Simulation summary

InGaZnO4 in a low-density amorphous state at 5.24 g/cm³, Ga atom (bonded to 5 O; 3.64 Å from the defect) at interstitial H (charge -1; as H on metal; nearest metals Ga at 1.5 Å, Zn at 2.7 Å, Ga at 2.8 Å, Ga at 3.0 Å and In at 3.0 Å) by LAK on r2SCAN geometries (remark: such values missed their lab check; a learned potential made the glass; usually not the lowest form at this charge) => quadrupole coupling C_Q of ⁷¹Ga -23.3 MHz